YAgSe2(001) surface (space group P-421m) (terminated by 2 Se over Y, from the bulk band edges) was studied in DFT-HSE06, where its conduction band minimum below the vacuum level equals 3.58 eV.

Within DFT-r2SCAN, ZnMnS2(11-20) surface (space group P3m1) (terminated by ZnMnS2 over ZnMnS2, from the bulk band edges) is found to have a conduction band minimum below the vacuum level of 3.53 eV.

Within DFT-r2SCAN, the (100) surface of Sm2(CN2)3 (space group C2/m) (ending in N over C, from the bulk band edges) (remark: 4f levels left out) is found to have a conduction band minimum below the vacuum level of 2.96 eV.

CsAgBr2(021) surface (space group Cmcm) (terminated by Cs over Br, from the bulk band edges) was studied in r2SCAN+rVV10, where its conduction band minimum below the vacuum level equals 2.81 eV.

Within DFT-r2SCAN, ordered Ba0.5Ca0.5O(102) surface (space group Pnma) (terminated by Ba over O, Ba and O, from the bulk band edges) is found to have a conduction band minimum below the vacuum level of 0.17 eV.

Within DFT-HSE06, the (100) surface of MgHg2S3 (space group Cmc21) (ending in HgS over MgS, from the bulk band edges) is found to have a conduction band minimum below the vacuum level of 4.71 eV.

The (120) surface plane of tetraindium tritelluride (In4Te3) (space group Pnnm) (terminated by a half layer of Te over In, from the bulk band edges) was studied in DFT-HSE06, where its conduction band minimum below the vacuum level equals 4.15 eV.

Within DFT-r2SCAN, the (10-1) surface plane of copper iodate (Cu(IO3)2) (space group P21) (terminated by O (out of IO) over O, I (out of IO) and IO, from the bulk band edges) is found to have a conduction band minimum below the vacuum level of 5.30 eV.